DFT results

- CuAu₅ in P4/mmm, No. 123: r²SCAN elastic constant (C11) 174 GPa, elastic constant (C12) 143 GPa, elastic constant (C13) 150 GPa, elastic constant (C33) 162 GPa, elastic constant (C44) 34.7 GPa, elastic constant (C66) 23.8 GPa
- Tl₂BaMo₂O₈ in R3̄m, No. 166: r²SCAN shifted to the HSE06 gap refractive index at long wavelengths 2.06, electronic permittivity 4.24, refractive index at 589 nm 2.12, birefringence at long wavelengths 0.010, birefringence at 589 nm 0.016, Abbe number 25
- Ba4SrSn3O12 in Im-3m: r²SCAN shear modulus 55.6 GPa, Young's modulus 144 GPa, Poisson ratio 0.29, density 6.30 g/cm³, hydrostatic bulk modulus 116 GPa, universal anisotropy index 0.64
- lithium scandium oxide in I4₁/amd, No. 141: GW (G0W0 from r²SCAN) calculated least direct gap 6.78 eV, quasiparticle weight at valence top 0.77, quasiparticle weight at conduction bottom 0.80
- MgCoFe₂Ti₃(PO₄)₆ in P1, No. 1: r²SCAN+U calculated band gap 0.75 eV
- DyPt2Si2 in P4/nmm: r²SCAN states at the Fermi level per eV per atom of its element (Dy 5d) 0.63, states at the Fermi level per eV per atom of its element (Pt 5d) 0.33, states at the Fermi level per eV per atom of its element (Si 3p) 0.32
- Ir₂VIn in P4/mmm, No. 123: r²SCAN field gradient Vzz (V) -1.43 ×10²¹ V/m², field gradient's asymmetry (V) 0.67, quadrupole coupling size (V) 1.80 MHz, highest NQR line (V) 0.367 MHz, field gradient Vzz (In) -5.49 ×10²¹ V/m², field gradient's asymmetry (In) 0.11
- La₂PdAuZn₄ in Amm2, No. 38: r²SCAN interband ε2 (0.5 eV) 73, interband ε2 (0.75 eV) 49, interband ε2 (1 eV) 37, interband ε2 (1.25 eV) 25, interband ε2 (1.5 eV) 19, interband ε2 (2 eV) 20